Simulation summary

Ar–Ta pair (neutral atoms, isolated), lowest-lying state found, classical elastic scattering, repulsive part of the interaction, vs. relative kinetic energy; scalar-relativistic LDA (remark: not checked against measurements); MTCS at 100 eV: 4.24 Å²; MTCS at 300 eV: 2.59 Å²; MTCS at 1000 eV: 1.38 Å²; MTCS at 3000 eV: 0.716 Å²
(2×1) oxygen-covered Mo(110) surface at half-monolayer coverage in threefold sites, reaction WF6 → WF5* + F* (dissociative adsorption), periodic surface cell, 1.12 nm²; rev-vdW-DF2//r2SCAN+rVV10 (remark: r2SCAN+rVV10 missed its lab check on barriers; a structure isn't fully relaxed; other bonds change too); reverse barrier: 0.88 eV